Calculated properties

At the DFT (r2SCAN) level, As1 In4 N1 P2 (Pm) shows a shear modulus (Hill average) of 34.17 GPa, a Young's modulus (Hill average) of 88.86 GPa, a Poisson's ratio (Hill average) of 0.300, a Vickers hardness (empirical estimate) of 5.159 GPa, a longitudinal speed of sound in a polycrystal of 4.707 km/s and a transverse speed of sound in a polycrystal of 2.514 km/s.

At the PET-OMat-S (machine-learned potential) level, Co2 Ni3 Pt3 (Pm) shows a shear modulus (Hill average) of 86.25 GPa, a Young's modulus (Hill average) of 224.6 GPa, a Poisson's ratio (Hill average) of 0.302, a longitudinal speed of sound in a polycrystal of 4.614 km/s, a transverse speed of sound in a polycrystal of 2.458 km/s and an elastic Debye temperature of 349.7 K.

According to MACE-MPA-0 (machine-learned potential), IrNi7 (Fm-3m) has a shear modulus (Hill average) of 104.5 GPa, a Young's modulus (Hill average) of 272.6 GPa, an elastic constant C11 of 321.2 GPa, an elastic constant C12 of 188.0 GPa, an elastic constant C44 of 141.3 GPa and a Poisson's ratio (Hill average) of 0.304.

At the PET-MAD-S 1.6 (machine-learned potential) level, In2Al3As3P2 (Imm2) shows a shear modulus (Hill average) of 36.66 GPa, a Young's modulus (Hill average) of 93.05 GPa, a Poisson's ratio (Hill average) of 0.269, a Vickers hardness (empirical estimate) of 5.536 GPa, a longitudinal speed of sound in a polycrystal of 5.297 km/s and a transverse speed of sound in a polycrystal of 2.978 km/s.

At the PET-OMat-S (machine-learned potential) level, Co3 Ni2 Pt1 (I41/amd) shows a shear modulus (Hill average) of 93.78 GPa, a Young's modulus (Hill average) of 237.3 GPa, an elastic constant C11 of 242.3 GPa, an elastic constant C12 of 121.1 GPa, an elastic constant C13 of 135.7 GPa and an elastic constant C33 of 247.4 GPa.

At the PET-MAD-S 1.6 (machine-learned potential) level, Ba2AgAuIn (Imm2) shows a shear modulus (Hill average) of 13.79 GPa, a Young's modulus (Hill average) of 36.52 GPa, a Poisson's ratio (Hill average) of 0.325, a longitudinal speed of sound in a polycrystal of 2.677 km/s, a transverse speed of sound in a polycrystal of 1.364 km/s and an elastic Debye temperature of 144.7 K.

According to DFT (PBEsol), Cd2 Mg2 S3 Te1 (R3m) has a shear modulus (Hill average) of 15.63 GPa, a Young's modulus (Hill average) of 42.63 GPa, an elastic constant C11 of 79.45 GPa, an elastic constant C12 of 40.67 GPa and an elastic constant C13 of 35.75 GPa.

In the lab, Pd (Fm-3m) shows a shear modulus of 48.1 GPa (293 K), a Young's modulus of 115 GPa (fcc, 293 K, static), a Poisson's ratio of 0.393 (polycrystal, 291 K, cast), a longitudinal speed of sound of 4540 m/s, or 4.54 km/s (fcc, 293 K) and a transverse speed of sound of 2.005 km/s (cubic, 0 K). At the MEAM (force field) level, Pd (Fm-3m) shows a shear modulus (Hill average) of 49.77 GPa, a Young's modulus (Hill average) of 137.7 GPa, an energy relative to the P63/mmc structure of -10.16 meV/atom, a Poisson's ratio (Hill average) of 0.383, a longitudinal speed of sound in a polycrystal of 4.673 km/s and a transverse speed of sound in a polycrystal of 2.035 km/s.

At the PET-OMat-S+D3(BJ) (machine-learned potential) level, RbGeBiI6 (P312) shows a shear modulus (Hill average) of 3.04 GPa, a Young's modulus (Hill average) of 8.44 GPa, an elastic constant C11 of 21.42 GPa, an elastic constant C12 of 14.17 GPa, an elastic constant C13 of 9.81 GPa and an elastic constant C33 of 11.92 GPa.

According to PET-OMat-S (machine-learned potential), Br3 Cl2 Ge1 I1 Rb2 (Cm) has a shear modulus (Hill average) of 3.37 GPa, a Young's modulus (Hill average) of 8.87 GPa, a Poisson's ratio (Hill average) of 0.315, a longitudinal speed of sound in a polycrystal of 1.889 km/s, a transverse speed of sound in a polycrystal of 0.983 km/s and an elastic Debye temperature of 99.19 K.

At the DFT (PBEsol) level, LiBi2NbO6 (P21/c) shows a shear modulus (Hill average) of 45.93 GPa, a Young's modulus (Hill average) of 119.1 GPa, a Poisson's ratio (Hill average) of 0.296, a longitudinal speed of sound in a polycrystal of 4.426 km/s and a transverse speed of sound in a polycrystal of 2.381 km/s.

At the MACE-MPA-0 (machine-learned potential) level, Au3 Ir3 Mo2 (Pmmn) shows a shear modulus (Hill average) of 79.44 GPa, a Young's modulus (Hill average) of 211.7 GPa, a Poisson's ratio (Hill average) of 0.333, a longitudinal speed of sound in a polycrystal of 4.223 km/s, a transverse speed of sound in a polycrystal of 2.115 km/s and an elastic Debye temperature of 280.9 K.

According to PET-OMat-S (machine-learned potential), Mo3 N6 V2 Zr1 (P3m1) has a shear modulus (Hill average) of 199.9 GPa, a Young's modulus (Hill average) of 491.7 GPa, an elastic constant C11 of 493.6 GPa, an elastic constant C12 of 151.1 GPa, an elastic constant C13 of 199.9 GPa and an elastic constant C33 of 684.4 GPa.

According to PET-MAD-S 1.6+D3(BJ) (machine-learned potential), Hg1 Mg2 Te5 Zn2 (I-4m2) has a shear modulus (Hill average) of 16.77 GPa, a Young's modulus (Hill average) of 44.44 GPa, an elastic constant C11 of 69.24 GPa, an elastic constant C12 of 20.92 GPa, an elastic constant C13 of 35.26 GPa and an elastic constant C33 of 58.51 GPa.

At the PET-OMat-S (machine-learned potential) level, Bi3 Cs1 Zn4 (P4/mmm) shows a shear modulus (Hill average) of 5.59 GPa, a Young's modulus (Hill average) of 15.18 GPa, an elastic constant C11 of 35.02 GPa, an elastic constant C12 of 10.44 GPa, an elastic constant C13 of 14.44 GPa and an elastic constant C33 of 18.78 GPa.

According to DFT (PBEsol), Cl6 Mg1 Ti1 (R-3) has a shear modulus (Hill average) of 20.72 GPa, a Young's modulus (Hill average) of 48.94 GPa, an elastic constant C11 of 46.59 GPa, an elastic constant C12 of 5.00 GPa and an elastic constant C13 of 17.67 GPa.